First-principles data

With DFT (r2SCAN), we obtain for nitrogen at the oxygen position (site 5 of 5) in silicon dioxide (SiO2) in C2 (4.17% N substitution) (remark: doubtful) a maximum local spin moment of 0.584 μB. Calculations on CrFeO3 in R-3 with DFT-PBEsol yield a maximum local spin moment of 3.461 μB. Calculations on a two-dimensional crystal of MnSb2F12 with DFT (r2SCAN) yield a maximum local spin moment of 4.257 μB. Calculations on MnAlO3 in P-1 with DFT-PBE yield a maximum local spin moment of 3.039 μB. With DFT-PBEsol, we obtain for BaCuF4(0 1 0) surface in Cmc2_1 (7.1 Å thin film) (remark: doubtful) a maximum local spin moment of 0.553 μB. With DFT-PBEsol, we obtain for Fe2CoO3(0 0 1) surface in I4/mmm (19.0 Å thin film) a maximum local spin moment of 3.677 μB. With DFT-PBEsol, we obtain for a neutral carbon vacancy defect (5-fold site) in KLaC4 in C2 (24 atoms per supercell) (remark: doubtful) a maximum local spin moment of 0.710 μB. Calculations on nitrogen at the oxygen position (next to 3 In and 1 Zn) in CdZnIn4O8 in I-4m2 (substituted fraction x = 1/16) with DFT (r2SCAN) (remark: doubtful) yield a maximum local spin moment of 0.529 μB. With LDA+U, we obtain for a two-dimensional crystal of CdCl2-type nickel(II) chloride (2-layer slab) a maximum local spin moment of 1.658 μB. Calculations on Mg2CoZnO4 in Pmm2 with DFT-PBEsol yield a maximum local spin moment of 2.377 μB. With DFT (r2SCAN), we obtain for a sheet of TiBr3 a maximum local spin moment of 0.837 μB. With DFT (r2SCAN), we obtain for a neutral N vacancy (next to 1 Al and 3 B) in AlBN2 in P3m1 (under -1% of biaxial strain in the (0001) plane, 36-atom cell) a maximum local spin moment of 0.127 μB.